First-principles data

compound & system & method & remark & result \\
\hline
the reaction SiCl2OCH(CH2N(CH3)2)(CH3)* → dmap* + SiCl2* on Si-terminated NiSi2(111) & dmap: 1-dimethylamino-2-propoxide & harmonic transition-state theory on RPBE//rev-vdW-DF2 & - & log₁₀ of the forward rate constant k$_{f}$ (s⁻¹) at 200 °C 4.9; log₁₀ of the forward rate constant k$_{f}$ (s⁻¹) at 300 °C 6.2; log₁₀ of the forward rate constant k$_{f}$ (s⁻¹) at 400 °C 7.2; 300 °C reverse rate constant per site at unit coverages, log10(k/s⁻¹) 6.0 \\
loss of one H atom from adsorbed WO(OH) to the surface, forming WO$_{2}$* and H*, on Si-terminated WSi$_{2}$(112) in the tetragonal phase & - & harmonic transition-state theory on rev-vdW-DF2 & this method missed its lab check on barriers & log₁₀ of the forward rate constant k$_{f}$ (s⁻¹) at 200 °C 4.7; log₁₀ of the forward rate constant k$_{f}$ (s⁻¹) at 300 °C 6.0; log₁₀ of the forward rate constant k$_{f}$ (s⁻¹) at 400 °C 6.9 \\
the reaction CH* → C* + H* on Si-terminated C54-TiSi2(111) & - & harmonic transition-state theory on RPBE//rev-vdW-DF2 & - & log₁₀ of the forward rate constant k$_{f}$ (s⁻¹) at 200 °C 1.4; log₁₀ of the forward rate constant k$_{f}$ (s⁻¹) at 300 °C 3.5; log₁₀ of the forward rate constant k$_{f}$ (s⁻¹) at 400 °C 5.0 \\
surface reaction Ru(cyclo[CCHCHCHCHCH])_ads → Ru_ads + cyclo[CCHCHCHCHCH]_ads on Ru(10-11) & - & harmonic transition-state theory on optB88-vdW//rev-vdW-DF2 & the same calculation in rev-vdW-DF2 missed its lab check on barriers & log₁₀ of the forward rate constant k$_{f}$ (s⁻¹) at 200 °C 8.2; log₁₀ of the forward rate constant k$_{f}$ (s⁻¹) at 300 °C 9.1; log₁₀ of the forward rate constant k$_{f}$ (s⁻¹) at 400 °C 9.7; 300 °C reverse rate constant per site at unit coverages, log10(k/s⁻¹) 7.8 \\
the reaction C2H5* → CH3CH* + H* on Ni-terminated δ-Ni2Si(100) (axes b < a < c) & - & harmonic transition-state theory on rev-vdW-DF2 & this method missed its lab check on barriers & log₁₀ of the forward rate constant k$_{f}$ (s⁻¹) at 200 °C 7.0; log₁₀ of the forward rate constant k$_{f}$ (s⁻¹) at 300 °C 8.1; log₁₀ of the forward rate constant k$_{f}$ (s⁻¹) at 400 °C 8.8; 300 °C reverse rate constant per site at unit coverages, log10(k/s⁻¹) 10.4 \\
bond-breaking step that turns adsorbed CH$_{2}$N into adsorbed HCN plus hydrogen adatom on Co/Si-terminated CoSi(100) & - & harmonic transition-state theory on r2SCAN+rVV10//rev-vdW-DF2 & the same calculation in rev-vdW-DF2 missed its lab check on barriers; the slab's lower magnetic state isn't used & log₁₀ of the forward rate constant k$_{f}$ (s⁻¹) at 200 °C 3.7; log₁₀ of the forward rate constant k$_{f}$ (s⁻¹) at 300 °C 5.5; log₁₀ of the forward rate constant k$_{f}$ (s⁻¹) at 400 °C 6.8; 300 °C reverse rate constant per site at unit coverages, log10(k/s⁻¹) 7.8 \\
elementary step TiI4* + AlH2* → AlH2I* + TiI3* on the Al-terminated (110) surface of γ-TiAl & - & harmonic transition-state theory on r2SCAN+rVV10//rev-vdW-DF2 & the same calculation in rev-vdW-DF2 missed its lab check on barriers; the energy of spin polarization is rev-vdW-DF2's; an adsorbed state has a lower form, perhaps behind a barrier; the path may rise further; only an estimate, as no saddle converged; the slab's lower magnetic state isn't used & 200 °C forward rate constant per site at unit coverages, log10(k/s⁻¹) 12.4; 300 °C forward rate constant per site at unit coverages, log10(k/s⁻¹) 12.3; 400 °C forward rate constant per site at unit coverages, log10(k/s⁻¹) 12.3 \\
elementary step MoO$_{2}$Br$_{2}$* → MoOBr$_{2}$* + O* on Zn-covered Mo(110) with 14.3 preadsorbed Zn atoms per nm² & in-plane cell area 1.12 nm² & harmonic transition-state theory on optB88-vdW//rev-vdW-DF2 & the same calculation in rev-vdW-DF2 missed its lab check on clean surfaces' barriers; DFT didn't follow the whole path; may be too fast, as any rise to the separated fragments isn't counted & log₁₀ of the forward rate constant k$_{f}$ (s⁻¹) at 200 °C 0.2; log₁₀ of the forward rate constant k$_{f}$ (s⁻¹) at 300 °C 2.4; log₁₀ of the forward rate constant k$_{f}$ (s⁻¹) at 400 °C 3.9; common logarithm of the reaction probability per molecule striking the surface from the gas at 300 °C -2.5 \\
RuCl(CO)$_{3}$* → Ru(CO)$_{3}$* + Cl* on the Al-terminated RuAl(100) surface & - & harmonic transition-state theory on optB88-vdW//rev-vdW-DF2 & the same calculation in rev-vdW-DF2 missed its lab check on barriers & log₁₀ of the forward rate constant k$_{f}$ (s⁻¹) at 200 °C 12.9; log₁₀ of the forward rate constant k$_{f}$ (s⁻¹) at 300 °C 13.1; log₁₀ of the forward rate constant k$_{f}$ (s⁻¹) at 400 °C 13.1; 300 °C reverse rate constant per site at unit coverages, log10(k/s⁻¹) -0.3 \\
surface step CH$_{3}$CHCHC(ads) → CH$_{2}$CHCHC(ads) + H(ads) on CsCl-structured RuSi(110) with mixed Ru/Si termination & - & harmonic transition-state theory on optB88-vdW//rev-vdW-DF2 & the same calculation in rev-vdW-DF2 missed its lab check on barriers & log₁₀ of the forward rate constant k$_{f}$ (s⁻¹) at 200 °C 4.0; log₁₀ of the forward rate constant k$_{f}$ (s⁻¹) at 300 °C 5.6; log₁₀ of the forward rate constant k$_{f}$ (s⁻¹) at 400 °C 6.7; 300 °C reverse rate constant per site at unit coverages, log10(k/s⁻¹) 8.8 \\
the reaction SiH2F* → SiH2* + F* on Ir(211) & - & harmonic transition-state theory on r2SCAN+rVV10//rev-vdW-DF2 & the same calculation in rev-vdW-DF2 missed its lab check on barriers; a pose with a barely broken bond is lower & log₁₀ of the forward rate constant k$_{f}$ (s⁻¹) at 200 °C 3.7; log₁₀ of the forward rate constant k$_{f}$ (s⁻¹) at 300 °C 5.2; log₁₀ of the forward rate constant k$_{f}$ (s⁻¹) at 400 °C 6.3 \\
the reaction N(CH3)3* → CH3N(CH2)CH3* + H* on Ni(111) & - & harmonic transition-state theory on optB88-vdW//rev-vdW-DF2 & the same calculation in rev-vdW-DF2 missed its lab check on barriers & log₁₀ of the forward rate constant k$_{f}$ (s⁻¹) at 200 °C 4.5; log₁₀ of the forward rate constant k$_{f}$ (s⁻¹) at 300 °C 5.9; log₁₀ of the forward rate constant k$_{f}$ (s⁻¹) at 400 °C 7.0; 300 °C reverse rate constant per site at unit coverages, log10(k/s⁻¹) 5.5; common logarithm of the reaction probability per molecule striking the surface from the gas at 300 °C -1.1 \\
bond-breaking step that turns adsorbed CHC into adsorbed C2 plus hydrogen adatom on Ni/Si-terminated NiSi(111) & - & harmonic transition-state theory on RPBE//rev-vdW-DF2 & the surface itself rearranges & log₁₀ of the forward rate constant k$_{f}$ (s⁻¹) at 200 °C 2.8; log₁₀ of the forward rate constant k$_{f}$ (s⁻¹) at 300 °C 4.7; log₁₀ of the forward rate constant k$_{f}$ (s⁻¹) at 400 °C 6.0; 300 °C reverse rate constant per site at unit coverages, log10(k/s⁻¹) 4.3 \\
Ta(NH)Br$_{3}$* isomerization to Ta(HBr)NBr$_{2}$* on ε-TaN(10-11) (N termination) & - & harmonic transition-state theory on optB88-vdW//rev-vdW-DF2 & the same calculation in rev-vdW-DF2 missed its lab check on barriers; only an estimate, as no saddle converged & log₁₀ of the forward rate constant k$_{f}$ (s⁻¹) at 200 °C -8.8; log₁₀ of the forward rate constant k$_{f}$ (s⁻¹) at 300 °C -4.9; log₁₀ of the forward rate constant k$_{f}$ (s⁻¹) at 400 °C -2.2; log10 of the reverse rate coefficient in s⁻¹ at 300 °C 7.4 \\
O elimination from cyclo[CH(O)CH$_{2}$CH$_{2}$CHCHCH]* on W(110) to give chd* + O* & chd: 1,3-cyclohexadiene & harmonic transition-state theory on RPBE//rev-vdW-DF2 & - & log₁₀ of the forward rate constant k$_{f}$ (s⁻¹) at 200 °C 10.2; log₁₀ of the forward rate constant k$_{f}$ (s⁻¹) at 300 °C 10.7; log₁₀ of the forward rate constant k$_{f}$ (s⁻¹) at 400 °C 11.1; 300 °C reverse rate constant per site at unit coverages, log10(k/s⁻¹) -2.2 \\
bond-breaking step that turns adsorbed CH$_{3}$CH(CH$_{3}$)NC(CH$_{3}$)N into adsorbed CH$_{3}$CH(CH$_{2}$)NC(CH$_{3}$)N plus hydrogen adatom on Al/Co-terminated CoAl(110) & - & harmonic transition-state theory on RPBE//rev-vdW-DF2 & - & log₁₀ of the forward rate constant k$_{f}$ (s⁻¹) at 200 °C 4.0; log₁₀ of the forward rate constant k$_{f}$ (s⁻¹) at 300 °C 5.4; log₁₀ of the forward rate constant k$_{f}$ (s⁻¹) at 400 °C 6.3; 300 °C reverse rate constant per site at unit coverages, log10(k/s⁻¹) 6.4 \\
the reaction CH3C(NH)NH2* → CH3C(N)NH2* + H* on Co(0001) & - & harmonic transition-state theory on rev-vdW-DF2 & this method missed its lab check on barriers & log₁₀ of the forward rate constant k$_{f}$ (s⁻¹) at 200 °C 6.6; log₁₀ of the forward rate constant k$_{f}$ (s⁻¹) at 300 °C 7.8; log₁₀ of the forward rate constant k$_{f}$ (s⁻¹) at 400 °C 8.6; 300 °C reverse rate constant per site at unit coverages, log10(k/s⁻¹) 0.0; common logarithm of the reaction probability per molecule striking the surface from the gas at 300 °C 0.0 \\
the reaction SiFI* → SiF* + I* on Si-terminated tetragonal MoSi2(112) & - & harmonic transition-state theory on rev-vdW-DF2 & this method missed its lab check on barriers & log₁₀ of the forward rate constant k$_{f}$ (s⁻¹) at 200 °C 11.8; log₁₀ of the forward rate constant k$_{f}$ (s⁻¹) at 300 °C 11.9; log₁₀ of the forward rate constant k$_{f}$ (s⁻¹) at 400 °C 11.9 \\
cyclo[C(O)CH$_{2}$CHCHCHCHCHCH]* + O* → cyclo[C(O)CHCHCHCHCHCHCH]* + OH* on Cu(111) & - & harmonic transition-state theory on rev-vdW-DF2 & this method missed its lab check on barriers & 200 °C forward rate constant per site at unit coverages, log10(k/s⁻¹) 6.8; 300 °C forward rate constant per site at unit coverages, log10(k/s⁻¹) 7.9; 400 °C forward rate constant per site at unit coverages, log10(k/s⁻¹) 8.7; 300 °C reverse rate constant per site at unit coverages, log10(k/s⁻¹) 4.0 \\
the reaction Rh(C2H5)(CO)2* → Rh(CO)2* + C2H5* on Rh(111) & - & harmonic transition-state theory on r2SCAN+rVV10//rev-vdW-DF2 & the same calculation in rev-vdW-DF2 missed its lab check on barriers; the slab's lower magnetic state isn't used & log₁₀ of the forward rate constant k$_{f}$ (s⁻¹) at 200 °C 8.2; log₁₀ of the forward rate constant k$_{f}$ (s⁻¹) at 300 °C 8.9; log₁₀ of the forward rate constant k$_{f}$ (s⁻¹) at 400 °C 9.5; 300 °C reverse rate constant per site at unit coverages, log10(k/s⁻¹) 9.3 \\
C$_{2}$H$_{4}$* → 2 CH$_{2}$* on the Si-terminated IrSi(011) surface (b < a < c) & - & harmonic transition-state theory on optB88-vdW//rev-vdW-DF2 & the same calculation in rev-vdW-DF2 missed its lab check on barriers & log₁₀ of the forward rate constant k$_{f}$ (s⁻¹) at 200 °C -2.9; log₁₀ of the forward rate constant k$_{f}$ (s⁻¹) at 300 °C -0.1; log₁₀ of the forward rate constant k$_{f}$ (s⁻¹) at 400 °C 1.8; 300 °C reverse rate constant per site at unit coverages, log10(k/s⁻¹) 3.1; common logarithm of the reaction probability per molecule striking the surface from the gas at 300 °C -8.2 \\
the reaction Al(acac)(CH3)2* → Al(CH3)2* + acac* on Al/Ir-terminated IrAl(110) & acac: acetylacetonate & harmonic transition-state theory on r2SCAN+rVV10//rev-vdW-DF2 & the same calculation in rev-vdW-DF2 missed its lab check on barriers; a bond is so stretched that an adsorbate may be little more than its pieces; the saddle has no imaginary mode on a rigid slab; the barrier may be far too high, as the path may not begin at the reactant's lowest pose; DFT didn't follow the whole path & log₁₀ of the forward rate constant k$_{f}$ (s⁻¹) at 200 °C 0.2; log₁₀ of the forward rate constant k$_{f}$ (s⁻¹) at 300 °C 2.7; log₁₀ of the forward rate constant k$_{f}$ (s⁻¹) at 400 °C 4.5 \\
the reaction cyclo[C(CH3)(SiI2)CHCHCHCH]* → cyclo[C(CH3)(SiI)CHCHCHCH]* + I* on Si-terminated PtSi(011) (axes b < a < c) & - & harmonic transition-state theory on RPBE//rev-vdW-DF2 & the saddle has no imaginary mode on a rigid slab & log₁₀ of the forward rate constant k$_{f}$ (s⁻¹) at 200 °C 9.0; log₁₀ of the forward rate constant k$_{f}$ (s⁻¹) at 300 °C 9.7; log₁₀ of the forward rate constant k$_{f}$ (s⁻¹) at 400 °C 10.1; 300 °C reverse rate constant per site at unit coverages, log10(k/s⁻¹) 6.3 \\
SiHOCH$_{3}$(ads) → CH$_{3}$O(ads) + SiH(ads) on NbSi$_{2}$(10-12) with Si termination & - & harmonic transition-state theory on rev-vdW-DF2 & this method missed its lab check on barriers; the surface itself rearranges & log₁₀ of the forward rate constant k$_{f}$ (s⁻¹) at 200 °C 10.0; log₁₀ of the forward rate constant k$_{f}$ (s⁻¹) at 300 °C 10.4; log₁₀ of the forward rate constant k$_{f}$ (s⁻¹) at 400 °C 10.7 \\